Simulation summary

transition-state theory on HSE06-D3(BJ)//r²SCAN+rVV10 gives the reaction O-[C3H9Si]* + Cu(dmap)2 → O-Cu(dmap)* + [C3H9Si]dmap (Cu(dmap)2 = bis(1-dimethylamino-2-propoxo)copper) at a full inhibitor layer of (dimethylamino)trimethylsilane (bound by SiMe3(NMe2) + H* → SiC3H9* + C2H7N; 2.8 per nm²) on amorphous SiO2 surface with an OH density of 4.1 nm⁻² (1.45 nm² cell, gas at 10 Pa) (remark: not checked against measurements; an unconfirmed saddle; crowded by its periodic images; one patch of a glass that a learned potential made; the slab has a lower form; with estimated vibrations) a log10 of the rate constant of the reaction from the adsorbed state in s⁻¹ (250 °C) of -14.8. transition-state theory on rev-vdW-DF2//r²SCAN+rVV10 predicts that the reaction [C4H9S]* + MoO2Cl2 → Cl* + [C4H9S]MoO2Cl at a full inhibitor layer of butanethiol (bound by BuSH → C4H9S* + ½ H2; 5.7 per nm²), less one molecule per cell, on O-precovered Ru(0001) (θ = 0.25 ML, hcp hollows, 2×2 structure) (1.76 nm² cell, gas at 10 Pa) (remark: not checked against measurements; the reference layer relaxed to a lower form; with estimated vibrations) has a Arrhenius activation energy of desorption of the gaseous product (400 °C) of 1.18 eV and a log10 of the rate constant of desorption of the gaseous product in s⁻¹ (400 °C) of 10.0. transition-state theory on r²SCAN+rVV10 predicts that the reaction Ru(EtCp)2 → Ru(EtCp)* + EtCp* (Ru(EtCp)2 = bis(ethylcyclopentadienyl)ruthenium) at a full inhibitor layer of 1,2-ethanedithiol (bound by ethanedithiol → C2H5S2* + ½ H2; 6.1 per nm²), less one molecule per cell, on bare Cu(111) surface (1.48 nm² cell, gas at 10 Pa) (remark: not checked against measurements; a surface atom is drawn up, over an unknown barrier; from a constrained structure, not a true saddle; the final products' energy is unknown; the reference layer relaxed to a lower form; with estimated vibrations) has a log10 of the net rate per site in s⁻¹, ignoring competing reactions (150 °C) of -33.6, a log10 of the net rate per site in s⁻¹, ignoring competing reactions (250 °C) of -27.3 and a log10 of the net rate per site in s⁻¹, ignoring competing reactions (350 °C) of -23.0. transition-state theory on r²SCAN+rVV10 predicts that tricarbonyl(trimethylenemethane)ruthenium adsorbed on a full inhibitor layer of aniline (bound by aniline → C6H6N* + ½ H2; 3.5 per nm²) on (110) face of tungsten with a half monolayer of atomic oxygen adsorbed in threefold hollow positions (2×1 periodicity) (1.70 nm² cell, gas at 10 Pa) (remark: not checked against measurements; with estimated vibrations) has a log10 of the equilibrium fractional coverage by the intact molecule, ignoring reactions (250 °C) of -10.0. r²SCAN+rVV10 predicts that the reaction F* + Hf(NEtMe)4 → NEtMe* + HfF(NEtMe)3 (Hf(NEtMe)4 = tetrakis(ethylmethylamido)hafnium) on TiN(111):F (one F in each N site of the next layer to grow) (0.93 nm² cell) (remark: not checked against measurements) has a reaction energy (from the separated reactants to the adsorbed products) of -0.39 eV, a reaction energy (from the separated reactants to the separated products) of 0.41 eV and a desorption energy of the gaseous product of 0.80 eV. r²SCAN+rVV10 predicts that the reaction Ge-H* + MoO2Cl2 → Ge-(MoO2Cl2·H)* on H-passivated Ge(100)-2×1 with each dimer atom bonded to one H (1.28 nm² cell) has a length of the new H-Mo bond in the product of 1.70 Å and a length of the new O-Ge bond in the product of 1.83 Å. r²SCAN+rVV10 predicts that an inhibitor layer of butanethiol (bound by BuSH → C4H9S* + ½ H2) on clean NiAl(110) surface (0.92 nm² cell, 1.1 molecules per nm²) has a work function of 3.85 eV. transition-state theory on rev-vdW-DF2//r²SCAN+rVV10 gives the reaction Mo(CO)6 → Mo(CO)5* + CO on hydroxylated monoclinic HfO2(-111) slab with a terminal OH density of 2.3 nm⁻² and a bridging OH density of 2.3 nm⁻² (1.31 nm² cell, gas at 10 Pa) (remark: this method missed its lab check on sticking probabilities; with estimated vibrations) a log10 of the net rate per site in s⁻¹, ignoring competing reactions (150 °C) of -9.0, a log10 of the net rate per site in s⁻¹, ignoring competing reactions (250 °C) of -7.3, a log10 of the net rate per site in s⁻¹, ignoring competing reactions (350 °C) of -6.2 and a log10 of the net rate per site in s⁻¹, ignoring competing reactions (450 °C) of -5.4. optB88-vdW//r²SCAN+rVV10 predicts that the reaction Ru(tmm)(CO)3 → C7H5O3Ru* + H* (by C-H scission, and then H2O leaves to the gas; Ru(tmm)(CO)3 = tricarbonyl(trimethylenemethane)ruthenium) at a full inhibitor layer of butylphosphonic acid (bound by BuPO3H2 → PC4H10O3* + H*; 2.8 per nm²) on w-CoO(0001) with a bridging OH density of 5.7 × 10¹⁴ cm⁻² (Co native oxide model) (1.40 nm² cell) (remark: not checked against measurements; this method nearly closes the oxide's gap) has a reaction energy (from the separated reactants to the adsorbed products) of 1.31 eV and a reaction energy (from the separated reactants to the separated products) of 2.11 eV. transition-state theory on optB88-vdW//r²SCAN+rVV10 gives dimethylbis(methylcyclopentadienyl)hafnium adsorbed on bare Mo(110) (1.12 nm² cell) (remark: not checked against measurements; the adsorbed molecule has a nearly broken bond) a Arrhenius activation energy of molecular desorption (250 °C) of 2.02 eV, a log10 of the rate constant of molecular desorption in s⁻¹ (150 °C) of -4.1, a log10 of the rate constant of molecular desorption in s⁻¹ (250 °C) of 0.5, a log10 of the rate constant of molecular desorption in s⁻¹ (350 °C) of 3.6 and a log10 of the rate constant of molecular desorption in s⁻¹ (450 °C) of 5.8. transition-state theory on r²SCAN+rVV10 predicts that the reaction [C4H9S]* + Hf(NMe2)4 → NMe2* + [C4H9S]Hf(NMe2)3 (Hf(NMe2)4 = tetrakis(dimethylamido)hafnium) at a full inhibitor layer of butanethiol (bound by BuSH → C4H9S* + H*; 2.5 per nm²), less one molecule per cell, on clean TiC(100) surface (1.21 nm² cell, gas at 10 Pa) (remark: not checked against measurements; from a constrained structure, not a true saddle; with estimated vibrations) has a log10 of the reverse rate constant in s⁻¹ (250 °C) of 9.9 and a log10 of the reaction probability per collision (250 °C) of -9.5. r²SCAN+rVV10 gives the reaction RuCpEt(CO)2 → C9H9O2Ru* + H* (by C-H scission; RuCpEt(CO)2 = dicarbonyl(cyclopentadienyl)(ethyl)ruthenium) on disordered RuO2 layer on Ru(0001), with 3.8 OH per nm² (a model of ruthenium's native oxide) (1.57 nm² cell) (remark: this method missed its lab check on barriers; one patch of a glass that a learned potential made) an activation barrier (from the adsorbed state) of 0.84 eV and a transition-state energy (relative to the separated reactants) of -0.29 eV. r²SCAN+rVV10 gives H2 adsorbed on AlN(0001), with NH2 on three in four of the top Al atoms and NH3 on the rest, carrying the product of N-H* + MoO2(acac)2 → N-MoO(OH)(acac)2* (1.00 nm² cell) (remark: the polar slab has an unscreened field; the precursor's own reaction is doubtful; the reference surface relaxed to a lower form) a shortest distance from the molecule's H to the surface's O of 2.39 Å and a net Bader charge of the adsorbed molecule of 0.00 e. optB88-vdW//r²SCAN+rVV10 predicts that methoxo(methyl)bis(methylcyclopentadienyl)hafnium adsorbed on amorphous Si2N2O (1.7 NH2/nm², 3.4 OH/nm², 3.4 NH/nm²) (1.18 nm² cell) (remark: not checked against measurements; one patch of a glass that a learned potential made; the slab has a lower form) has a molecular adsorption energy (negative if bound) of -1.38 eV. optB88-vdW//r²SCAN+rVV10 gives H2 adsorbed on hydroxylated monoclinic ZrO2(-111), with 4.5 bridging OH per nm², carrying the product of O-H* + MoO2(acac)2 → O-MoO2(acac)* + Hacac (1.33 nm² cell) (remark: not checked against measurements) a molecular adsorption energy (negative if bound) of -0.17 eV. transition-state theory on rev-vdW-DF2//r²SCAN+rVV10 gives the reaction [C2H3O2]* + MoO2(acac)2 → acac* + [C2H3O2]MoO2(acac)* (MoO2(acac)2 = bis(acetylacetonato)dioxomolybdenum) at a full inhibitor layer of acetic acid (bound by AcOH + OH* → C2H3O2* + H2O; 5.4 per nm²) on amorphous Al2O3 surface with an OH density of 7.2 nm⁻² (1.11 nm² cell, gas at 10 Pa) (remark: not checked against measurements; a higher saddle may lie on the way; crowded by its periodic images; from a constrained structure, not a true saddle; one patch of a glass that a learned potential made; the reference layer relaxed to a lower form; the slab has a lower form; with estimated vibrations) a log10 of the rate constant of the reaction from the adsorbed state in s⁻¹ (250 °C) of -17.9. transition-state theory on rev-vdW-DF2//r²SCAN+rVV10 gives Mo(C6H6)2 adsorbed on amorphous TiO2 with 4.1 OH per nm² (1.46 nm² cell) (remark: not checked against measurements; a structure isn't fully relaxed; an electron probably moves on adsorption; one patch of a glass that a learned potential made; the adsorbed molecule is an ion) a Arrhenius activation energy of molecular desorption (250 °C) of 1.05 eV, a log10 of the rate constant of molecular desorption in s⁻¹ (150 °C) of 4.0, a log10 of the rate constant of molecular desorption in s⁻¹ (250 °C) of 6.4, a log10 of the rate constant of molecular desorption in s⁻¹ (350 °C) of 8.0 and a log10 of the rate constant of molecular desorption in s⁻¹ (450 °C) of 9.1. ωB97M-V//r²SCAN+rVV10 gives tetrakis(dimethylamido)hafnium adsorbed on a full inhibitor layer of (3-aminopropyl)triethoxysilane (bound by APTES → SiC9H22NO3* + H*; 1.7 per nm²), less one molecule per cell, on amorphous Si3N4 with 4.3 NH2 and 4.3 NH per nm² (1.16 nm² cell) (remark: not checked against measurements; one patch of a glass that a learned potential made; the slab has a lower form) a molecular adsorption energy (negative if bound) of -1.31 eV. rev-vdW-DF2//r²SCAN+rVV10 predicts that the reaction Ru(chd)(CO)3 → C9H7O3Ru* + H* (by C-H scission; Ru(chd)(CO)3 = tricarbonyl(1,3-cyclohexadiene)ruthenium) on bare Co(0001) surface (0.84 nm² cell) (remark: r2SCAN+rVV10 missed its lab check on barriers; a higher saddle may lie on the way; a lower path may exist) has an activation barrier (from the adsorbed state) of 0.54 eV and a transition-state energy (relative to the separated reactants) of -2.06 eV. transition-state theory on optB88-vdW//r²SCAN+rVV10 predicts that tetrakis(dimethylamido)hafnium adsorbed on θ-TaN(0001) terminated by a full layer of NH at the next N sites (0.89 nm² cell) (remark: not checked against measurements; a structure isn't fully relaxed; its electronic state is in doubt) has a Arrhenius activation energy of molecular desorption (250 °C) of 1.02 eV, a log10 of the rate constant of molecular desorption in s⁻¹ (150 °C) of 7.4, a log10 of the rate constant of molecular desorption in s⁻¹ (250 °C) of 9.7, a log10 of the rate constant of molecular desorption in s⁻¹ (350 °C) of 11.3 and a log10 of the rate constant of molecular desorption in s⁻¹ (450 °C) of 12.4. r²SCAN+rVV10 predicts that the reaction Ru(EtCp)2 → Ru(EtCp)* + EtCp* (Ru(EtCp)2 = bis(ethylcyclopentadienyl)ruthenium) at a full inhibitor layer of aniline (bound by aniline → C6H6N* + ½ H2; 3.0 per nm²) on bare Rh(111) surface (0.99 nm² cell) (remark: not checked against measurements; an unconfirmed saddle; r2SCAN+rVV10's magnetism here may be an artefact; the inhibitors move aside, over an unknown barrier) has a transition-state energy (relative to the separated reactants) of 2.88 eV and a shift of the transition-state energy by the inhibitor (inhibited less uninhibited surface, each at its best site) of 5.38 eV.